{"compound": "MgCdZn2O4", "space_group": "No. 156", "system": "(11-20) biaxial strain, ε = +2.25%", "method": "DFT (PBE)", "relative change in the (11-20) interplanar spacing [%]": -2.224}
{"compound": "rhombohedral CsGeI3", "system": "(11-20) biaxial strain, ε = -0.5%", "method": "DFT (PBEsol)", "relative change in the (11-20) interplanar spacing [%]": 0.345}